Computed values

Compound	Space group	System	Method	Remark	Surface energy [J/m2]
Ga₇Pd₁₂Sr₂	P6̄, #174	(415̄0) facet	r²SCAN	perhaps lowered by a distortion	1.24
As₂BaO₈Zr	C2/m, #12	(2 0 1) facet	r²SCAN	-	0.61
CHf₃Sn	Cmcm, #63	(0 1 1) facet	GGA-PBEsol	-	1.92
Cu₂S₃SiTeZn	Cm, #8	(1 1 0) facet	r2SCAN+rVV10	-	0.60
KSbTe₂	R3̄m, #166	(101̄1) facet	r2SCAN+rVV10	-	0.31
Cu₂GeSeTe₂	Cc, #9	(0 0 1) facet	r²SCAN	-	0.28
SrSiTeO6	P312	(10-11) surface	r²SCAN	may be polar	1.09
perovskite LaO₃Tm	-	(1 1 0) facet	r²SCAN	-	1.44